Calculated properties

We ran r2SCAN on Ti2TaSn (Cmcm) and found that its imaginary dielectric function ε$_2$ (interband only) at 3 eV is 15 and its imaginary dielectric function ε$_2$ (interband only) at 5 eV is 10.

When CaIrInSn (Amm2) is calculated with r2SCAN, the imaginary dielectric function ε$_2$ (interband only) at 3 eV is 13 and the imaginary dielectric function ε$_2$ (interband only) at 5 eV is 7.8.

When Nb$_6$SbTa (Amm2) is calculated with r2SCAN, the imaginary dielectric function ε$_2$ (interband only) at 0.5 eV is 100, the imaginary dielectric function ε$_2$ (interband only) at 0.75 eV is 68, the imaginary dielectric function ε$_2$ (interband only) at 1 eV is 58, the imaginary dielectric function ε$_2$ (interband only) at 1.25 eV is 47, the imaginary dielectric function ε$_2$ (interband only) at 1.5 eV is 38 and the imaginary dielectric function ε$_2$ (interband only) at 2 eV is 23.

We ran r2SCAN on Ge$_4$Ni$_7$Y$_3$ (C2/m) and found that its imaginary dielectric function ε$_2$ (interband only) at 3 eV is 11 and its imaginary dielectric function ε$_2$ (interband only) at 5 eV is 8.3.

We ran r2SCAN on CuY$_3$Zn$_3$ (C2/m) and found that its imaginary dielectric function ε$_2$ (interband only) at 3 eV is 6.6 and its imaginary dielectric function ε$_2$ (interband only) at 5 eV is 4.6.

We ran r2SCAN on LaMg$_4$Ni$_2$ (Cmmm) and found that its imaginary dielectric function ε$_2$ (interband only) at 0.5 eV is 116, its imaginary dielectric function ε$_2$ (interband only) at 0.75 eV is 56, its imaginary dielectric function ε$_2$ (interband only) at 1 eV is 29, its imaginary dielectric function ε$_2$ (interband only) at 1.25 eV is 25, its imaginary dielectric function ε$_2$ (interband only) at 1.5 eV is 27 and its imaginary dielectric function ε$_2$ (interband only) at 2 eV is 18.

When Ag$_4$Au$_3$Pd$_2$ (C2/m) is calculated with r2SCAN, the imaginary dielectric function ε$_2$ (interband only) at 3 eV is 8.4 and the imaginary dielectric function ε$_2$ (interband only) at 5 eV is 4.6.

We ran r2SCAN on La2Mg4NiIr (Amm2) and found that its imaginary dielectric function ε$_2$ (interband only) at 0.5 eV is 62, its imaginary dielectric function ε$_2$ (interband only) at 0.75 eV is 43, its imaginary dielectric function ε$_2$ (interband only) at 1 eV is 25, its imaginary dielectric function ε$_2$ (interband only) at 1.25 eV is 27, its imaginary dielectric function ε$_2$ (interband only) at 1.5 eV is 23 and its imaginary dielectric function ε$_2$ (interband only) at 2 eV is 21.

We ran r2SCAN on Ga$_4$La$_2$Pt$_3$Sn (P-4m2) and found that its imaginary dielectric function ε$_2$ (interband only) at 0.5 eV is 63, its imaginary dielectric function ε$_2$ (interband only) at 0.75 eV is 39, its imaginary dielectric function ε$_2$ (interband only) at 1 eV is 29, its imaginary dielectric function ε$_2$ (interband only) at 1.25 eV is 24, its imaginary dielectric function ε$_2$ (interband only) at 1.5 eV is 19 and its imaginary dielectric function ε$_2$ (interband only) at 2 eV is 17.

We ran r2SCAN on B$_2$Fe$_3$Ni (Fmm2) and found that its imaginary dielectric function ε$_2$ (interband only) at 3 eV is 18 and its imaginary dielectric function ε$_2$ (interband only) at 5 eV is 8.5.

When Er<sub>2</sub>CoSi<sub>2</sub> (C2/m) is calculated with r2SCAN, the imaginary dielectric function ε$_2$ (interband only) at 3 eV is 12 and the imaginary dielectric function ε$_2$ (interband only) at 5 eV is 9.1.

When AgCu<sub>2</sub>AsTe<sub>4</sub> (I-42m) is calculated with r2SCAN+rVV10, the imaginary dielectric function ε$_2$ (interband only) at 0.5 eV is 44, the imaginary dielectric function ε$_2$ (interband only) at 0.75 eV is 27, the imaginary dielectric function ε$_2$ (interband only) at 1 eV is 12, the imaginary dielectric function ε$_2$ (interband only) at 1.25 eV is 8.1, the imaginary dielectric function ε$_2$ (interband only) at 1.5 eV is 6.2 and the imaginary dielectric function ε$_2$ (interband only) at 2 eV is 14.

We ran r2SCAN on HfZrMoRh (P4mm) and found that its imaginary dielectric function ε$_2$ (interband only) at 3 eV is 19 and its imaginary dielectric function ε$_2$ (interband only) at 5 eV is 12.

We ran r2SCAN on Zr8Co2Rh (C2/m) and found that its imaginary dielectric function ε$_2$ (interband only) at 0.5 eV is 66, its imaginary dielectric function ε$_2$ (interband only) at 0.75 eV is 59, its imaginary dielectric function ε$_2$ (interband only) at 1 eV is 46, its imaginary dielectric function ε$_2$ (interband only) at 1.25 eV is 39, its imaginary dielectric function ε$_2$ (interband only) at 1.5 eV is 34 and its imaginary dielectric function ε$_2$ (interband only) at 2 eV is 24.

We ran r2SCAN on Ni$_2$SbSnTi$_2$ (I-42d) and found that its imaginary dielectric function ε$_2$ (interband only) at 0.5 eV is 3.2, its imaginary dielectric function ε$_2$ (interband only) at 0.75 eV is 3.1, its imaginary dielectric function ε$_2$ (interband only) at 1 eV is 2.2, its imaginary dielectric function ε$_2$ (interband only) at 1.25 eV is 2.3, its imaginary dielectric function ε$_2$ (interband only) at 1.5 eV is 12 and its imaginary dielectric function ε$_2$ (interband only) at 2 eV is 21.

We ran r2SCAN on Al$_5$Ba$_2$Ca$_3$Si$_5$ (P-6m2) and found that its imaginary dielectric function ε$_2$ (interband only) at 0.5 eV is 19, its imaginary dielectric function ε$_2$ (interband only) at 0.75 eV is 11, its imaginary dielectric function ε$_2$ (interband only) at 1 eV is 14, its imaginary dielectric function ε$_2$ (interband only) at 1.25 eV is 12, its imaginary dielectric function ε$_2$ (interband only) at 1.5 eV is 11 and its imaginary dielectric function ε$_2$ (interband only) at 2 eV is 7.4.

We ran r2SCAN on AlPd$_3$Zn$_2$ (P-3m1) and found that its imaginary dielectric function ε$_2$ (interband only) at 3 eV is 6.1 and its imaginary dielectric function ε$_2$ (interband only) at 5 eV is 8.1.

When Au$_2$In$_4$Y$_3$ (C2/m) is calculated with r2SCAN, the imaginary dielectric function ε$_2$ (interband only) at 0.5 eV is 43, the imaginary dielectric function ε$_2$ (interband only) at 0.75 eV is 27, the imaginary dielectric function ε$_2$ (interband only) at 1 eV is 30, the imaginary dielectric function ε$_2$ (interband only) at 1.25 eV is 34, the imaginary dielectric function ε$_2$ (interband only) at 1.5 eV is 25 and the imaginary dielectric function ε$_2$ (interband only) at 2 eV is 19.

When AuLiSb (F-43m) is calculated with r2SCAN, the imaginary dielectric function ε$_2$ (interband only) at 3 eV is 2.9 and the imaginary dielectric function ε$_2$ (interband only) at 5 eV is 10.

When CoGe$_2$Sm (Cmcm) is calculated with r2SCAN, the imaginary dielectric function ε$_2$ (interband only) at 0.5 eV is 40, the imaginary dielectric function ε$_2$ (interband only) at 0.75 eV is 28, the imaginary dielectric function ε$_2$ (interband only) at 1 eV is 21, the imaginary dielectric function ε$_2$ (interband only) at 1.25 eV is 17, the imaginary dielectric function ε$_2$ (interband only) at 1.5 eV is 15 and the imaginary dielectric function ε$_2$ (interband only) at 2 eV is 11.

We ran r2SCAN+rVV10 on CdBiSb (C2/m) and found that its imaginary dielectric function ε$_2$ (interband only) at 0.5 eV is 185, its imaginary dielectric function ε$_2$ (interband only) at 0.75 eV is 84, its imaginary dielectric function ε$_2$ (interband only) at 1 eV is 41, its imaginary dielectric function ε$_2$ (interband only) at 1.25 eV is 34, its imaginary dielectric function ε$_2$ (interband only) at 1.5 eV is 26 and its imaginary dielectric function ε$_2$ (interband only) at 2 eV is 16.

When Co$_2$Fe$_4$SiSn (P-4m2) is calculated with r2SCAN, the imaginary dielectric function ε$_2$ (interband only) at 0.5 eV is 24, the imaginary dielectric function ε$_2$ (interband only) at 0.75 eV is 9.1, the imaginary dielectric function ε$_2$ (interband only) at 1 eV is 18, the imaginary dielectric function ε$_2$ (interband only) at 1.25 eV is 17, the imaginary dielectric function ε$_2$ (interband only) at 1.5 eV is 23 and the imaginary dielectric function ε$_2$ (interband only) at 2 eV is 21.

We ran r2SCAN+rVV10 on La4CTe2S (P2/m) and found that its imaginary dielectric function ε$_2$ (interband only) at 3 eV is 5.1 and its imaginary dielectric function ε$_2$ (interband only) at 5 eV is 8.2.

When Cr$_4$Si$_5$Zr$_2$ (Ibam) is calculated with r2SCAN, the imaginary dielectric function ε$_2$ (interband only) at 0.5 eV is 55, the imaginary dielectric function ε$_2$ (interband only) at 0.75 eV is 41, the imaginary dielectric function ε$_2$ (interband only) at 1 eV is 35, the imaginary dielectric function ε$_2$ (interband only) at 1.25 eV is 28, the imaginary dielectric function ε$_2$ (interband only) at 1.5 eV is 25 and the imaginary dielectric function ε$_2$ (interband only) at 2 eV is 21.

We ran r2SCAN on Co$_2$FeGd$_2$ (Immm) and found that its imaginary dielectric function ε$_2$ (interband only) at 3 eV is 15 and its imaginary dielectric function ε$_2$ (interband only) at 5 eV is 6.7.

We ran r2SCAN+rVV10 on GaI$_5$Y$_4$ (C2/m) and found that its imaginary dielectric function ε$_2$ (interband only) at 0.5 eV is 1.7, its imaginary dielectric function ε$_2$ (interband only) at 0.75 eV is 0.87, its imaginary dielectric function ε$_2$ (interband only) at 1 eV is 1.4, its imaginary dielectric function ε$_2$ (interband only) at 1.25 eV is 4.3, its imaginary dielectric function ε$_2$ (interband only) at 1.5 eV is 7.2 and its imaginary dielectric function ε$_2$ (interband only) at 2 eV is 6.1.

We ran r2SCAN on BiO$_6$Rh$_3$ (Cmmm) and found that its imaginary dielectric function ε$_2$ (interband only) at 3 eV is 9.8 and its imaginary dielectric function ε$_2$ (interband only) at 5 eV is 6.7.

We ran r2SCAN on Ga$_2$Ni$_8$Sb (C2/m) and found that its imaginary dielectric function ε$_2$ (interband only) at 3 eV is 8.9 and its imaginary dielectric function ε$_2$ (interband only) at 5 eV is 9.5.

We ran r2SCAN on Pd$_2$PtSb (F-43m) and found that its imaginary dielectric function ε$_2$ (interband only) at 0.5 eV is 61, its imaginary dielectric function ε$_2$ (interband only) at 0.75 eV is 17, its imaginary dielectric function ε$_2$ (interband only) at 1 eV is 7.3, its imaginary dielectric function ε$_2$ (interband only) at 1.25 eV is 8.0, its imaginary dielectric function ε$_2$ (interband only) at 1.5 eV is 12 and its imaginary dielectric function ε$_2$ (interband only) at 2 eV is 8.2.

We ran r2SCAN on Cr$_2$V (I4/mmm) and found that its imaginary dielectric function ε$_2$ (interband only) at 3 eV is 30 and its imaginary dielectric function ε$_2$ (interband only) at 5 eV is 9.8.

We ran r2SCAN on C$_3$Nb$_4$S (P6$_3$/mmc) and found that its imaginary dielectric function ε$_2$ (interband only) at 0.5 eV is 42, its imaginary dielectric function ε$_2$ (interband only) at 0.75 eV is 44, its imaginary dielectric function ε$_2$ (interband only) at 1 eV is 36, its imaginary dielectric function ε$_2$ (interband only) at 1.25 eV is 44, its imaginary dielectric function ε$_2$ (interband only) at 1.5 eV is 40 and its imaginary dielectric function ε$_2$ (interband only) at 2 eV is 28.

We ran r2SCAN+U on Cu$_3$NbNi$_4$O$_{12}$ (Im-3) and found that its imaginary dielectric function ε$_2$ (interband only) at 3 eV is 7.9 and its imaginary dielectric function ε$_2$ (interband only) at 5 eV is 7.7.